PBEsol on rescaled r²SCAN geometries gives a freestanding 0.87 nm thick membrane with (111) surface orientation, made of titanium disilicide (TiSi₂) (Fddd) (a<b<c axis convention, 14 atomic layers, both sides ending in Si with the cut 0.28 Å above the next Si layer, ordered layer of adsorbed O (4.4 atoms/nm²) on the top surface) (remark: not checked against measurements; partly reconstructed from the ideal cut; for the clean film: partly reconstructed from the ideal cut) an adsorption energy per O atom (against ½ O2, negative if bound, without zero-point energy) of -3.86 eV.
PBEsol predicts that a lone Al ad-atom on Ag(100) (remark: the same calculation in r2SCAN+rVV10 missed its lab check on barriers) has a hopping diffusion barrier in the easiest direction of 0.624 eV and a barrier for exchange with a surface atom of 0.461 eV.
r²SCAN on HSE06 geometries predicts that interstitial Ir in alpha-Al2O3 (R-3c) (charge -2, spin 1/2, about C1 symmetry, nucleus: O with 4 Al at 1.88 to 2.02 Å, 2.51 Å from the atom with the most spin) (remark: a lower, rearranged state exists; in a test radical the isotropic part was over 25% off the all-electron value) has an isotropic ¹⁷O hyperfine coupling a of -132 MHz and an axial ¹⁷O hyperfine coupling b (A∥ = a + 2b) of -14.2 MHz.
TASK gives oxygen vacancy with incorporated sulfur near the interface between amorphous HfO₂ and the amorphous InGa₃Zn₂O₈ beneath it (0.2 Å from interface 1 on the amorphous HfO₂ side) (remark: one site in one model; shallow levels aren't counted; the passivant doesn't stay bonded at the defect; the defect moves or rebonds away from this site; includes a wider rearrangement of the stack; a more oxidized form may be more stable) a stable charge with the Fermi level at the VBM of amorphous InGa3Zn2O8 of 6 e.
HISS gives a nitrogen dangling bond with two Si neighbours and one Ga neighbour plus an added F atom, near the interface of Si₃N₄ grown on the polar faces of GaN (amorphous Si₃N₄ on GaN(0001) (Ga face), interface no. 1, 1.1 Å from the interface into the Si₃N₄) (remark: one site in one model; the site was built around H, so may be tight; a lower structure may be missing; the passivant doesn't stay bonded at the defect; the defect moves or rebonds away from this site; not checked against measurements) a passivation reaction energy (negative if exothermic) exchanging atoms with F2 molecules (Fermi level at mid-gap of GaN) of -1.49 eV and a passivation reaction energy (negative if exothermic) from HF, releasing 1/2 H2 (Fermi level at mid-gap of GaN) of 1.55 eV.
rev-vdW-DF2 predicts that the reaction H2* → 2 H* on Si-terminated IrSi(011) (axes b < a < c) precovered with 15.3 Si per nm² (simulation cell of 1.57 nm² in the surface plane) (remark: not checked against measurements; a stray imaginary mode, so a lower structure may lie near; the surface itself rearranges; the layer is metastable) has a reaction energy (each species adsorbed separately) of -1.52 eV.
HSE06 gives C on N's site near the interface of pseudomorphic Al0.25Ga0.75N on GaN(0001) (3.6 Å into the Al0.25Ga0.75N from interface 1, the Ga face, (0001), of GaN against Al0.25Ga0.75N) (remark: one site in one model; shallow levels aren't counted) a stable charge with the Fermi level at the VBM of GaN of 1 e and a stable charge with the Fermi level at the CBM of GaN of -1 e.
HSE06 predicts that C on O's site next to Ga on In's site in bixbyite In2O3 (Ia-3) (charge +3, spin 1/2, on the In site with 6 O at a mean 2.19 Å, about C1 symmetry, nucleus: In with 5 O at 2.06 to 2.17 Å, 3.53 Å from the atom with the most spin) (remark: probably depends on the cell's size) has a quadrupole coupling eQVzz/h of ¹¹⁵In of 66.3 MHz, a field-gradient asymmetry η of 0.38, a net spin on the atom (in its Voronoi cell) of 0.057 electrons, a net s spin on the atom (in its PAW sphere) of 0.021 electrons, a net p spin on the atom (in its PAW sphere) of 0.005 electrons and a net d spin on the atom (in its PAW sphere) of 0.001 electrons.